First-principles data

[LDA] monoclinic Mn2Cl2BrI (Cm): maximum local spin moment = 4.265 μB
[MVS] tetragonal SnS(001) surface (P4/nmm), 5.7 Å thick film: conduction band minimum below the vacuum level = 3.00 eV [experiment: SnS (Pnma): electron affinity 3.65 eV (single crystal, 300 K, XPS and IPES)]
[r²SCAN] rhombohedral Sc2InS (R3m): a-axis length = 3.551 Å, length of lattice vector c = 23.06 Å, density = 4.683 g/cc, average nearest-neighbor distance = 2.678 Å, shortest interatomic distance = 2.521 Å
[r2SCANh] orthorhombic BaCa2ZnSe4 (Cmcm), Ca_Zn^{0}, 32-atom supercell: calculated widest DOS gap near the Fermi level EF = 2.828 eV, calculated ε(lowest unoccupied) − ε(highest occupied) = 2.828 eV
[MS-B86bl] cubic TaGe(001) surface (P213), 12.7 Å thick film: vacuum work function = 4.07 eV
[r2SCAN+rVV10] monoclinic Ni3AgSn3(010) surface (Cm), 10.2 Å thick film: density of states N(E) averaged over approximately EF ± 0.2 eV = 0.633 states/eV per atom
[HSE06+D3(BJ)] monoclinic Sb6S4Se2Te3 (Cm), atomically thin sheet, 2-layer slab (remark: doubtful): conduction band minimum below the vacuum level = 4.27 eV
[HSE] trigonal CdHgTe2 (P3m1), Cu_Cd (site 3 of 3), substitution level 1/9 (remark: doubtful: it includes the strain energy of another functional's geometry): substitution energy = 1.42 eV